## non-crystalline HfO2 with 6.7 surface OH groups per square nanometer, reaction [C4H10O3P]H* + MoCl5 → [C4H10O3P]MoCl4* + HCl at a full inhibitor layer of butylphosphonic acid (bound by BuPO3H2 + OH* → PC4H10O3* + H2O; 3.3 per nm²), 1.19 nm² cell, gas at 10 Pa
transition-state theory on r2SCAN+rVV10 results
remark: not checked against measurements; an unconfirmed saddle; one patch of a glass that a learned potential made; with estimated vibrations
log10 of the pre-exponential factor for the reaction from the adsorbed state in s⁻¹ at 400 °C: 12.2
decadic logarithm of the rate coefficient in s⁻¹ for reaction out of the adsorbed state at 400 °C: 6.5

## a single Cu adatom at a close-packed step, with Ge in every second site of its edge, of Cu(100)
GGA-PBEsol results
remark: the added element's arrangement is assumed
E_step − E_terrace (adatom at the lower step edge): -0.316 eV

## B2 RuAl (Pm-3m), Ti on Ru's site
GGA-PBEsol results
remark: not checked against measurements
isotropic elastic dipole (positive for lattice expansion): 6.5 eV

## gaseous MoO2(NEtMe), name: (ethylmethylamido)dioxomolybdenum
ωB97M-V//ωB97X-D3(BJ) results
E(cation, optimized) − E(cation, neutral geometry): -0.32 eV
anion energy change on optimisation from the neutral molecule's geometry: -0.11 eV

## non-crystalline In–Ga–Zn oxide with [In]:[Ga]:[Zn] = 2:1:3, O atom (bonded to 2 In and 2 Zn; 3.70 Å from the defect) at interstitial H (charge +1; as a hydroxyl; nearest metals Zn at 2.3 Å, Zn at 2.3 Å, Zn at 2.7 Å, Zn at 2.7 Å and Ga at 2.8 Å)
r²SCAN results
remark: not checked against measurements; a learned potential made the glass; without the cell's charged background, about 0.2 eV higher per unit of positive charge; with the core hole its sign may differ
ΔEB(O 1s, initial state) with respect to the pristine-film O average: 0.43 eV
defect-induced initial-state shift in the O 1s binding energy of the same atom: 0.66 eV

## reaction ZrCl2Br2(g) + e⁻ → ZrClBr2⁺(g) + Cl(g) + 2e⁻
r2SCAN-D4//ωB97X-D3(BJ) results
remark: not checked against measurements
0 K thermochemical threshold energy: 12.58 eV

## dissociation of isolated LiF⁻ to the Li⁻ + F limit
ωB97M-V//ωB97X-D3(BJ) results
remark: not checked against measurements
ΔE_diss(0 K): 5.63 eV

## one Rh atom on free-standing monolayer 1T-SnS2 with one S vacancy in the upper face, at its deepest site
r2SCAN+rVV10 results
atom height above the monolayer mid-plane: -0.81 Å
Bader charge of Rh: -0.08 e
Hirshfeld moment on Rh: 0.28 μB
net spin magnetization: 1 μB
shortest Rh-S distance: 2.37 Å
shortest Rh-Sn distance: 2.48 Å

## gaseous LaCl3(SMe2), name: trichloro(dimethyl sulfide)lanthanum
ωB97M-V//ωB97X-D3(BJ) results
remark: not checked against measurements
vertical ionization potential: 10.34 eV
adiabatic ionisation potential (AIP): 8.91 eV
VEA: 0.16 eV
EA (adiabatic): 0.72 eV
vertical detachment energy of the anion: 1.11 eV

## beta-Si3N4, substitutional Se on the N site, on the 2c site with 3 Si neighbours at a mean 1.73 Å
DD-RSH-CAM results
d_min(Se–N), q = +3: 1.93 Å
Se dopant offset from the lattice site at q = +3: 0.47 Å
d_min(Se–Si), q = +2: 2.25 Å
Se dopant offset from the lattice site at q = +2: 0.01 Å
d_min(Se–Si), q = +1: 2.18 Å
Se dopant offset from the lattice site at q = +1: 0.02 Å

## formation of Ir2Al9(s) + 6 Al(CH3)F2(g) + 9 CH3(g) + 15 CH4(g) from 2 IrF6(g) + 15 AlH(CH3)2(g)
ωB97M(2) with measured sublimation enthalpies and rev-vdW-DF2's formation energy of the solid results
remark: the same calculation in ωB97M-V missed its lab check
298 K reaction enthalpy: -35.42 eV

## rutile TiO2/ZrO2 (001) superlattice, 2 and 2 cation planes in turn, stress-free, space group I-4, the ideal rutile cell's axes a ≤ b
LDA results
remark: the same calculation in PBEsol on the r2SCAN+rVV10 structure missed its lab check
high-frequency dielectric constant along a: 6.05
optical dielectric constant along the b axis: 6.05
optical dielectric constant along the c axis: 6.81